{"compound": "K2InIO6", "space_group": "R3", "method": "PBE", "volume [Å³/atom]": 16.5}
{"compound": "elpasolite Rb2KScF6", "method": "r²SCAN+rVV10", "energy of formation [eV/atom]": -3.59}
{"compound": "As3SeS5I", "space_group": "P-1, No. 2", "method": "r²SCAN+D4", "volume [Å³/atom]": 28.4}
{"compound": "lanthanum oxyfluoride", "space_group": "Pnma, No. 62", "method": "r²SCAN", "net moment [μB/atom]": 0.00}
{"compound": "BaZrB2O6", "space_group": "C2, No. 5", "method": "r²SCAN", "net moment [μB/atom]": 0.00}
{"compound": "CsTlO", "space_group": "C2/m", "method": "r²SCAN", "net moment [μB/atom]": 0.00}
{"compound": "Na3Ba2V2Se8", "space_group": "P1, No. 1", "method": "r²SCAN", "largest atomic moment [μB]": 0.91, "magnetisation [T]": 0.03, "lead of parallel spins over the best other order [meV per magnetic atom]": 0.0}
{"compound": "BaPb6Ti7O21", "space_group": "P4mm, No. 99", "method": "r²SCAN+rVV10", "bulk modulus [GPa]": 105}